- SnPtCd₂ (Cmc2₁): PBEsol DOS near EF (about ±0.2 eV) 0.351 states/eV per atom